First-principles data

Within HSE06, the (100) face of tetragonal AgCuIn2S4 in #121 (film thickness 14.1 Å) is found to have an ionization potential (IP) of 6.61 eV.
The (110) face of cubic Cs2CrF6 in #225 (film thickness 12.6 Å) was studied in r2SCAN+rVV10, where its ionization potential (IP) equals 6.52 eV.
Within LDA, a two-dimensional crystal of monoclinic lithium fluorosulfate in #12 (2L) is found to have an ionization potential (IP) of 8.38 eV.
The (010) face of monoclinic LiCaGaN2 in #14 (film thickness 3.4 Å) was studied in PBEsol, where its ionization potential (IP) equals 4.07 eV.
The (11-20) face of rhombohedral CdHg4Se2Te3 in #160 (film thickness 6.8 Å) was studied in PBEsol, where its ionization potential (IP) equals 5.11 eV.
Within HSE06, the (010) face of monoclinic Pb2HgS2I2 in #12 (film thickness 6.6 Å) is found to have an ionization potential (IP) of 6.11 eV.
Within HSE06, the (100) surface of CdHg2STe2 in Imm2 (4.5 Å film) is found to have an ionization potential (IP) of 5.55 eV.
The (001) face of monoclinic Sr2ZnO3 in #15 (film thickness 11.8 Å) was studied in HSE06, where its ionization potential (IP) equals 5.37 eV.